Calculated properties

Compound, Case, Functional, Remark, Result
CsCl-type NiAl(110) under a thin melt-quenched SiO2 layer deposited with about 4 extra O atoms per nm², "overlayer of 43 atoms/nm², configurational average (n = 2), 93 Å² surface supercell", DFT (r2SCAN), a learned potential made the layer, "average Al-O bonding distance, added atoms to substrate atoms 1.85 Å; average Ni-O bonding distance, added atoms to substrate atoms 2.08 Å"
"O-covered NiAl(110) (CsCl structure type), 7.5 O atoms nm⁻², random deposition followed by annealing", "mean value from 2 model surfaces, 93 Å² per periodic surface cell", DFT (r2SCAN), -, "average Al-O bonding distance, added atoms to substrate atoms 1.77 Å; average Ni-O bonding distance, added atoms to substrate atoms 2.02 Å"
"CsCl-type IrAl(110) with 4.0 O atoms per nm², deposited at random and annealed", "mean of 2 samples, 101 Å² surface cell", DFT (r2SCAN), -, "average Al-O bonding distance, added atoms to substrate atoms 1.80 Å; average Ir-O bonding distance, added atoms to substrate atoms 2.20 Å"
"Al-terminated CsCl-type RuAl(100) with 7.7 O atoms per nm², deposited at random and annealed", "mean value from 2 model surfaces, 142 Å² per periodic surface cell", DFT (r2SCAN), -, "average Al-O bonding distance, added atoms to substrate atoms 1.83 Å; average Ru-O bonding distance, added atoms to substrate atoms 2.37 Å"